Computed values

Q: What does r²SCAN give for Ra3Lu4O9 (R-3m)?
A: The strain at the best match to Si(111) that keeps its symmetry is 10.0 %, the strain at the best simple match to Si(111) that keeps its symmetry is 10.0 % and the strain at the best simple match to Si(111) is 10.0 %.

Q: What does r2SCAN+rVV10 with HSE06 band edges give for cubic BeS(110) with a hexagonal BaAg5(11-21) overlayer (remark: this method failed a lab check: a barrier's change between two metals on one substrate)?
A: The electron barrier is 1.50 eV and the hole barrier is 2.58 eV.